We ran r2SCAN+rVV10 with HSE06 band edges on Tm on Ca's site in SrCaSe2 in P4/nmm (in the growth that favours it most) (remark: further charges may be stable) and found that its defect formation enthalpy with the Fermi energy at midgap is -1.00 eV. We ran r2SCAN with HSE06 band edges on substitutional vanadium on the iridium site in Ir2S3 in Pbcn, no. 60 and found that its (+/0) charge transition level above the VBM is 0.04 eV, its (+/0) charge transition level below the CBM is 1.74 eV, its (0/−) charge transition level above the VBM is 0.88 eV and its (0/−) charge transition level below the CBM is 0.90 eV. When Ge vacancy in Ir4Ge5 in P-4c2 (site 8j at 0.2 0.34 0.44, in the growth that favours it most) is calculated with r2SCAN with HSE06 band edges (remark: further charges may be stable; The perfect crystal gains by a distortion that a defect or a carrier set off in another calculation, so it is probably unstable at 0 K, and these numbers are for the undistorted form), the defect formation enthalpy with the Fermi energy at midgap is 1.16 eV. When the betaII-Li2MnSiO4(010) surface (top layer Li2O2, then MnSiO, from the bulk band edges) is calculated with r2SCAN+U, the EA is 1.38 eV. We ran r2SCAN+rVV10 with HSE06 band edges on Te on Zn's site in Zn3BeTe4 in P-43m (in the growth that favours it most) and found that its defect formation enthalpy with the Fermi energy at midgap is 2.08 eV. We ran r²SCAN on the (112) surface of BaZn2Al2 in I4/mmm (ending in Zn over BaAl2) and found that its electron work function is 3.08 eV. We ran HSE06 on interstitial carbon complexed with substitutional vanadium on the silicon site in 4H-SiC in P6_3mc, no. 186 and found that its total spin moment for q = +3 is 0 μ_B, its total spin moment for q = +2 is 1 μ_B, its total spin moment for q = 0 is 1 μ_B and its total spin moment for q = -1 is 0 μ_B. We ran r2SCAN with HSE06 band edges on a vacant phosphorus site (VP) in ordered In0.75Al0.25P in P-43m, no. 215 (at the chemical potential limit most favorable to the defect) (remark: further charges may be stable) and found that its energy of formation for net charge -3 with the electron chemical potential at the VBM is 8.10 eV. When substitutional yttrium on the hafnium site complexed with substitutional nitrogen on the oxygen site (YHf–NO) in monoclinic HfO2 in P2_1/c, no. 14 is calculated with HSE06 (remark: the host may rearrange around N_O–Y_Hf(+1)), the metastable (+/0) charge transition level above the VBM is 2.06 eV and the metastable (+/0) charge transition level below the CBM is 3.62 eV. When Ba on Tl's site in Rb3Tl2I5 in C2/m (in the growth that favours it most) is calculated with r2SCAN+rVV10 with HSE06 band edges, the energy of formation for net charge +1 with the electron chemical potential at the VBM is -1.71 eV and the energy of formation for net charge 0 with the electron chemical potential at the VBM is 1.96 eV. When a small hole polaron in geikielite (MgTiO3) in R-3, no. 148 is calculated with r²SCAN, the self-trapping energy is 0.70 eV, the energy level above the valence band maximum is 1.94 eV, the distortion energy E_dist is 1.24 eV and the hopping activation energy Ea is 0.19 eV. We ran r²SCAN on the (010) surface of LiSrBO3 in P21/c (ending in O over Li) and found that its out-of-plane displacement of outer oxygen atoms (positive away from the slab centre) is -0.14 Å.